trigonal GeHfO8Ti2 (No. 143), N(O) (next to 1 Hf and 1 Ti), x_N = 4.17%
functional: LAK
net spin magnetisation per cell: 1 Bohr magnetons
highest spin magnetic moment among all atomic sites: 0.603 Bohr magnetons

monoclinic O4SrW (No. 15), Va(W) (q = 0), calculated in a cell of 24 atoms
functional: r2SCAN
net spin magnetisation per cell: 6.001 Bohr magnetons

rhombohedral MnNi6O8 (No. 166), Mn(Ni) (q = 0) (site 2 of 2), calculated in a cell of 30 atoms
functional: PBE
remark: doubtful
net spin magnetisation per cell: 3 Bohr magnetons

trigonal PtS4Se2Sn2 (No. 164), P(S) (next to 3 Sn), substituted fraction x = 1/16
functional: rev-vdW-DF2
remark: doubtful: the moment doesn't fit the electron count, so bands are partly filled on this k-mesh
net spin magnetisation per cell: 0.556 Bohr magnetons
highest spin magnetic moment among all atomic sites: 0.046 Bohr magnetons

wurtzite AlAs (P63mc), Ge substituting for Al, 1 in 24
functional: PBE
remark: doubtful
net spin magnetisation per cell: 0.000 Bohr magnetons
highest spin magnetic moment among all atomic sites: 0.000 Bohr magnetons

calcite-type BO3Sc, Ge(B), substituted fraction x = 1/6
functional: PBE
net spin magnetisation per cell: 1 Bohr magnetons

triclinic ordered In0.5Ga0.25Al0.25Sb (No. 1), Va(Al) (q = 0), calculated in a cell of 32 atoms
functional: rev-vdW-DF2
remark: doubtful
net spin magnetisation per cell: 0.007 Bohr magnetons
highest spin magnetic moment among all atomic sites: 0.001 Bohr magnetons

WMoS4 (P-6m2), Bi substituting for Mo, 1 in 4
functional: HSE06
remark: doubtful
net spin magnetisation per cell: 1 Bohr magnetons

chalcopyrite MgP2Si, In(Si), x_In = 25%
functional: PBE0
remark: doubtful
net spin magnetisation per cell: 0.112 Bohr magnetons
highest spin magnetic moment among all atomic sites: 0.012 Bohr magnetons

orthorhombic BrSSb (No. 62), Va(Br) (q = 0), calculated in a cell of 24 atoms
functional: LDA
remark: doubtful
net spin magnetisation per cell: 0.284 Bohr magnetons
highest spin magnetic moment among all atomic sites: 0.061 Bohr magnetons

Sb2SSeI2 (P21/m), Te substituting for I (site 1 of 2), 12.5% Te
functional: LDA
net spin magnetisation per cell: 0.976 Bohr magnetons
highest spin magnetic moment among all atomic sites: 0.596 Bohr magnetons

zinc-blende GaP (No. 216), Ga(P) (q = 0), calculated in a cell of 32 atoms
functional: PBE
remark: doubtful: the moment doesn't fit the electron count, so bands are partly filled on this k-mesh
net spin magnetisation per cell: 0.889 Bohr magnetons
highest spin magnetic moment among all atomic sites: 0.335 Bohr magnetons

zinc-blende SiGe (F-43m), neutral Si vacancy, 54-atom cell
functional: AM05
remark: doubtful
net spin magnetisation per cell: 0.028 Bohr magnetons

hexagonal MgS (No. 186), Va(Mg) (q = 0) (site 2 of 4), calculated in a cell of 48 atoms
functional: LAK
net spin magnetisation per cell: 2 Bohr magnetons
highest spin magnetic moment among all atomic sites: 0.320 Bohr magnetons

hexagonal AlInO3 (No. 194), P(O) (4-fold site), substituted fraction x = 1/18
functional: PBE+D3(BJ)
net spin magnetisation per cell: 1 Bohr magnetons
highest spin magnetic moment among all atomic sites: 0.268 Bohr magnetons

orthorhombic Ba2CoO4 (No. 62), Fe(Co), substituted fraction x = 1/4
functional: PBEsol
remark: not the ground state; doubtful: the moment doesn't fit the electron count, so bands are partly filled on this k-mesh
net spin magnetisation per cell: 18.5 Bohr magnetons
highest spin magnetic moment among all atomic sites: 2.719 Bohr magnetons

trigonal ordered Ge0.25Si0.75 (No. 156), Al(Si) (site 8 of 9), substituted fraction x = 1/36
functional: PBE
remark: doubtful
net spin magnetisation per cell: 0.330 Bohr magnetons
highest spin magnetic moment among all atomic sites: 0.017 Bohr magnetons

orthorhombic LiMnO4Rh (No. 74), Mn(Rh) (q = 0), calculated in a cell of 28 atoms
functional: PBEsol+U
net spin magnetisation per cell: 16 Bohr magnetons
highest spin magnetic moment among all atomic sites: 3.292 Bohr magnetons

trigonal Mg2O3Zn (No. 164), N(O) (next to 1 Mg and 4 Zn), x_N = 4.17%
functional: PBEsol
net spin magnetisation per cell: 1 Bohr magnetons
highest spin magnetic moment among all atomic sites: 0.386 Bohr magnetons

beta-cristobalite O2Si (No. 122), Cu(i) (q = 0), 24-atom simulation cell, +1% equibiaxial strain parallel to (001)
functional: MS2
net spin magnetisation per cell: 1 Bohr magnetons
highest spin magnetic moment among all atomic sites: 0.247 Bohr magnetons

trigonal GeN2Zn (No. 156), Va(Zn) (q = 0), calculated in a cell of 36 atoms
functional: PBEsol
remark: doubtful
net spin magnetisation per cell: 0.145 Bohr magnetons
highest spin magnetic moment among all atomic sites: 0.031 Bohr magnetons

triclinic ordered In0.25Ga0.75Te0.25Se0.75 (No. 1), Ge(Ga) (site 5 of 6), substituted fraction x = 1/12
functional: HSE06
remark: doubtful
net spin magnetisation per cell: 0.028 Bohr magnetons
highest spin magnetic moment among all atomic sites: 0.001 Bohr magnetons

rhombohedral AlO3Y (No. 155), Ti(Y), x_Ti = 25%
functional: LDA
net spin magnetisation per cell: 1 Bohr magnetons
highest spin magnetic moment among all atomic sites: 0.667 Bohr magnetons

ordered Sb2Se1.5Te1.5, Bi(Se) (site 3 of 3) in a sheet, substituted fraction x = 1/6
functional: SCAN
remark: doubtful
net spin magnetisation per cell: 1 Bohr magnetons
highest spin magnetic moment among all atomic sites: 0.120 Bohr magnetons